DFT results

1. FeH7LaMg in R-3m, element: H, temperature: 600, vacancies: 2: PET-MAD corrected by r2SCAN, by classical dynamics log₁₀ D*(H) (value or upper bound, 600 K, 2% H vacancies, MD with a DFT-corrected MLIP) -5.48 cm²/s, log₁₀ of the 600 K H ionic conductivity σ (H vacancy fraction 2%, may be an upper limit) 0.19 log₁₀ of S/cm, activation energy of hydrogen self-diffusion with 2% vacancies on the hydrogen sublattice from molecular dynamics with a DFT-corrected interatomic potential 0.17 eV
2. rock-salt CsH in Fm-3m, element: H, temperature: 600, vacancies: 2: PET-MAD corrected by r2SCAN, by classical dynamics log₁₀ D*(H) (value or upper bound, 600 K, 2% H vacancies, MD with a DFT-corrected MLIP) -5.76 cm²/s, log₁₀ of the 600 K H ionic conductivity σ (H vacancy fraction 2%, may be an upper limit) -1.03 log₁₀ of S/cm, activation energy of hydrogen self-diffusion with 2% vacancies on the hydrogen sublattice from molecular dynamics with a DFT-corrected interatomic potential 0.20 eV